Calculations on a nitrogen-for-sulfur substitution in HgCu₂SiS₄ [No. 31] (at (0, 0.36, 0.09), Wyckoff 2a) with DFT-HSE06 (remark: further charges may be stable) yield a trap level Et − Ev (0/-1) of 0.55 eV and a trap depth Ec − Et (0/-1) of 1.09 eV.

With DD-RSH-CAM, we obtain for P vacancy in zinc-blende GaP [F-43m] (remark: further charges may be stable) a trap level Et − Ev (+1/0) of 1.35 eV, a trap depth Ec − Et (+1/0) of 0.97 eV, a trap level Et − Ev (0/-1) of 1.50 eV, a trap depth Ec − Et (0/-1) of 0.82 eV, a trap level Et − Ev (-1/-2) of 1.80 eV and a trap depth Ec − Et (-1/-2) of 0.53 eV.

Calculations on a nitrogen-for-oxygen substitution in TaInSr₂O₆ [No. 12] (8j site at (0.04, 0.26, 0.3)) with DD-RSH-CAM (remark: further charges may be stable) yield a trap level Et − Ev (+3/+2) of 1.93 eV, a trap depth Ec − Et (+3/+2) of 5.18 eV, a trap level Et − Ev (+2/0) of 2.68 eV, a trap depth Ec − Et (+2/0) of 4.43 eV, a trap level Et − Ev (0/-1) of 2.97 eV and a trap depth Ec − Et (0/-1) of 4.14 eV.

Calculations on a tantalum-for-hafnium substitution paired with a tin-for-hafnium substitution in m-hafnia with PBE0 (remark: some electrons of Sn_Hf–Ta_Hf(-2) may be the host's own; some electrons of Sn_Hf–Ta_Hf(-3) may be the host's own) yield a trap level Et − Ev (-2/-3) of 5.96 eV.

Calculations on a magnesium-for-indium substitution in In₂Sr₃P₄ [No. 58] with r2SCAN+rVV10 with HSE06 band edges (remark: further charges may be stable) yield a trap level Et − Ev (0/-1) of 0.10 eV and a trap depth Ec − Et (0/-1) of 1.23 eV.

With DFT-HSE06, we obtain for a fluorine-for-tellurium substitution in Cd₃Te₂Se [No. 9] (at (0.38, 0.25, 0.64), Wyckoff 4a) (remark: further charges may be stable) a trap level Et − Ev (+1/-1) of 1.45 eV and a trap depth Ec − Et (+1/-1) of 0.02 eV.

Calculations on a strontium-for-silver substitution in CdCuAgSiSe₄ [No. 82] with DFT-HSE06 yield a trap level Et − Ev (+1/0) of 1.36 eV and a trap depth Ec − Et (+1/0) of 0.01 eV.

With DFT-HSE06, we obtain for an aluminum-for-beryllium substitution in BeMgS₂ [No. 122] (remark: further charges may be stable) a trap level Et − Ev (+1/-1) of 4.07 eV and a trap depth Ec − Et (+1/-1) of 0.11 eV.

Calculations on a zirconium-for-erbium substitution in double perovskite ErNaCs₂Cl₆ with DD-RSH-CAM (remark: further charges may be stable; 4f levels left out) yield a trap level Et − Ev (+1/0) of 5.27 eV, a trap depth Ec − Et (+1/0) of 3.61 eV, a trap level Et − Ev (0/-1) of 6.97 eV, a trap depth Ec − Et (0/-1) of 1.91 eV, a trap level Et − Ev (-1/-2) of 8.79 eV and a trap depth Ec − Et (-1/-2) of 0.09 eV.

With DD-RSH-CAM, we obtain for a carbon-for-phosphorus substitution in SnBe₂GeP₄ [No. 82] a trap level Et − Ev (0/-1) of 0.04 eV and a trap depth Ec − Et (0/-1) of 1.65 eV.

With DFT-HSE06, we obtain for an arsenic self-interstitial in InAsS₃ [No. 36] (remark: further charges may be stable) a trap level Et − Ev (+3/+1) of 0.85 eV, a trap depth Ec − Et (+3/+1) of 0.64 eV, a trap level Et − Ev (+1/-1) of 1.06 eV and a trap depth Ec − Et (+1/-1) of 0.44 eV.

Calculations on a silver-for-aluminum substitution in wurtzite aluminum nitride [No. 186] with DD-RSH-CAM yield a trap level Et − Ev (+4/+1) of 0.22 eV, a trap depth Ec − Et (+4/+1) of 6.25 eV, a trap level Et − Ev (+1/0) of 1.74 eV, a trap depth Ec − Et (+1/0) of 4.73 eV, a trap level Et − Ev (0/-1) of 2.30 eV and a trap depth Ec − Et (0/-1) of 4.17 eV.

Calculations on an indium vacancy in InHgAsSe [No. 160] with DFT-HSE06 yield a trap level Et − Ev (+1/0) of 0.20 eV and a trap depth Ec − Et (+1/0) of 0.00 eV.

Calculations on a zirconium-for-bismuth substitution in rhombohedral bismuth(III) selenide with DFT-HSE06 (remark: further charges may be stable) yield a trap level Et − Ev (+1/0) of 0.79 eV and a trap depth Ec − Et (+1/0) of 0.00 eV.

With DFT-HSE06, we obtain for an aluminum-for-zinc substitution in Zn₇MgO₈ [No. 8] (at (0.58, 0, 0.67), Wyckoff 2a) a trap level Et − Ev (+1/0) of 2.77 eV and a trap depth Ec − Et (+1/0) of 0.04 eV.

With DFT-HSE06, we obtain for Al on Si's site in ZnSiSb2 [I-42d] a trap level Et − Ev (0/-1) of 0.01 eV and a trap depth Ec − Et (0/-1) of 1.16 eV.

With DD-RSH-CAM, we obtain for a selenium vacancy in ZnCd₂Hg₂Se₅ [No. 119] (2c site (0, 0.5, 0.25)) a trap level Et − Ev (+2/0) of 0.86 eV and a trap depth Ec − Et (+2/0) of 0.23 eV.

Calculations on a carbon-for-nitrogen substitution in Zn₄P₆ON₁₂ [No. 217] with r2SCAN with HSE06 band edges yield a trap level Et − Ev (+1/0) of 0.56 eV, a trap depth Ec − Et (+1/0) of 4.08 eV, a trap level Et − Ev (0/-1) of 2.47 eV and a trap depth Ec − Et (0/-1) of 2.17 eV.

With r2SCAN with HSE06 band edges, we obtain for a zirconium-on-calcium antisite defect in Zr₃Ca₂O₈ [No. 12] (remark: further charges may be stable) a trap level Et − Ev (+2/+1) of 4.55 eV and a trap depth Ec − Et (+2/+1) of 0.85 eV.

Calculations on Ge on Zr's site next to Sc on Zr's site in monoclinic ZrO2 [P21/c] with DFT-HSE06 (remark: the host may rearrange around Ge_Zr–Sc_Zr(+1)) yield a trap level Et − Ev (+1/0) of 0.44 eV and a trap depth Ec − Et (+1/0) of 4.77 eV.

With r2SCAN with HSE06 band edges, we obtain for a magnesium-for-copper substitution in CdCu₂GeSe₂S₂ [No. 5] a trap level Et − Ev (+1/0) of 1.19 eV and a trap depth Ec − Et (+1/0) of 0.01 eV.

With DFT-HSE06, we obtain for P vacancy in K3AlP2 [P-1] (site 2i at 0.41 0.41 0.96) (remark: further charges may be stable) a trap level Et − Ev (+3/+2) of 0.27 eV, a trap depth Ec − Et (+3/+2) of 1.14 eV, a trap level Et − Ev (+2/+1) of 0.71 eV, a trap depth Ec − Et (+2/+1) of 0.70 eV, a trap level Et − Ev (+1/0) of 1.36 eV and a trap depth Ec − Et (+1/0) of 0.04 eV.

With r2SCAN with HSE06 band edges, we obtain for Al on Be's site in Be2Sn2As3P [C2] a trap level Et − Ev (+1/0) of 1.34 eV and a trap depth Ec − Et (+1/0) of 0.03 eV.

With r2SCAN with HSE06 band edges, we obtain for a gallium vacancy in GaInN₂ [No. 122] a trap level Et − Ev (+3/+1) of 0.77 eV, a trap depth Ec − Et (+3/+1) of 0.73 eV, a trap level Et − Ev (+1/0) of 1.49 eV and a trap depth Ec − Et (+1/0) of 0.01 eV.

Calculations on Ga on Si's site next to interstitial Na in alpha-quartz SiO2 [P3221] with PBE0 (remark: the host may rearrange around Ga_Si–Na_i(-2); Ga_Si–Na_i(-2) may not be converged; some electrons of Ga_Si–Na_i(-2) may be the host's own) yield a trap level Et − Ev (0/-2) of 7.53 eV.

With r2SCAN with HSE06 band edges, we obtain for an oxygen vacancy in ZrHf₇O₁₆ [No. 2] (site multiplicity 2, Wyckoff letter i, coordinates 0.24, 0.95, 0.36) (remark: further charges may be stable) a trap level Et − Ev (+2/+1) of 3.43 eV, a trap depth Ec − Et (+2/+1) of 2.15 eV, a trap level Et − Ev (+1/0) of 4.04 eV and a trap depth Ec − Et (+1/0) of 1.54 eV.

Calculations on a carbon vacancy in 15R-silicon carbide (at (0, 0, 0.32), Wyckoff 3a) with DD-RSH-CAM yield a trap level Et − Ev (-1/-2) of 3.05 eV and a trap depth Ec − Et (-1/-2) of 0.02 eV.

Calculations on a sulfur-for-nitrogen substitution in Hf₂N₂Se [No. 194] with r2SCAN with HSE06 band edges yield a trap level Et − Ev (+1/0) of 1.46 eV and a trap depth Ec − Et (+1/0) of 0.01 eV.

Calculations on a selenium-on-bismuth antisite defect in BiSb₃Se₆ [No. 11] with DD-RSH-CAM (remark: further charges may be stable) yield a trap level Et − Ev (+1/-1) of 0.03 eV and a trap depth Ec − Et (+1/-1) of 0.73 eV.

Calculations on a zirconium-for-lanthanum substitution in Zn₃LaAs₃ [No. 62] with DFT-HSE06 (remark: further charges may be stable) yield a trap level Et − Ev (+1/0) of 0.44 eV and a trap depth Ec − Et (+1/0) of 0.00 eV.

With DFT-HSE06, we obtain for a chlorine-for-oxygen substitution in barium tetragermanate-type BaSi₄O₉ [No. 150] (Wyckoff site 6g, x = 0.11, y = 0.79, z = 0.33) (remark: further charges may be stable) a trap level Et − Ev (+1/-1) of 5.30 eV and a trap depth Ec − Et (+1/-1) of 1.15 eV.

Calculations on a tungsten vacancy in W₃ZrFr₂O₁₂ [No. 5] (Wyckoff position 2b at (0, 0.48, 0.5)) with r2SCAN with HSE06 band edges (remark: further charges may be stable) yield a trap level Et − Ev (-4/-6) of 2.64 eV and a trap depth Ec − Et (-4/-6) of 1.74 eV.